{"compound": "O vacancy near the interface of an amorphous HfO2 layer on a MoS2 monolayer", "system": "3.1 Å from interface 1 in a-HfO2, coordinated by 3 Hf", "method": "HISS", "remark": "one site in one model; shallow levels aren't counted; a lower structure may be missing", "stable charge state across the band gap of monolayer MoS2 [e]": 2}